First-principles data

Crystal  Space group  Case  Theory  Remark  Result
PrSbTe  P4/nmm  wavelength: 555, thickness: 200  PBEsol, for the best-conducting or the mean polarisation  above a zero of ε1 at 1.80 eV that is too damped to count  lowest plasmon energy for the most conductive or the average polarisation 15.14 eV
RuAgSn4  I422  -  r2SCAN+rVV10  -  bulk elastic modulus 104 GPa
Al2Se3  I41md  -  r2SCAN+rVV10  -  net spin moment 0.00 μB/atom
Bi2FeO6  C2/c  -  HSE06  -  theoretical minimum direct energy gap 2.01 eV
Al2TeS2  I41md  -  r2SCAN, from the elastic constants  -  longitudinal elastic wave velocity of the polycrystalline aggregate 4.42 km/s; polycrystalline transverse sound velocity 2.69 km/s; Debye temperature (TD) derived from the elastic tensor 299 K
LiPbHoSe3  Pnma  -  r2SCAN+rVV10  4f moments left out  net spin moment 0.00 μB/atom
TiMoN2  Pmmn  -  LDA  -  R(58.4 nm) from TDDFT 26.9 %; R(30.4 nm) from TDDFT 3.63 %; inverse absorption coefficient α⁻¹ at 58.4 nm from time-dependent density functional theory 4.7 nm; inverse absorption coefficient α⁻¹ at 30.4 nm from time-dependent density functional theory 6.4 nm
Ti5O  C2/m  -  r²SCAN  -  volume 14.8 Å³/atom
PbDy2O2  I4/mmm  -  r²SCAN  4f moments left out  net spin moment 0.00 μB/atom
Bi5Se8  F-43m  -  r2SCAN+rVV10  -  ρ_calc 6.48 g/cm3; E_compound − E_competing phases 113 meV per atom; cohesive energy (E_coh) 2.93 eV atom⁻¹; DOS at EF 0.379 per eV per atom
Cu2GeTe2S  Imm2  -  r2SCAN+rVV10  -  bulk elastic modulus 65 GPa
Ba3ZnTiWO9  P3m1  -  r2SCANh  -  formation energy per atom -2.94 eV atom⁻¹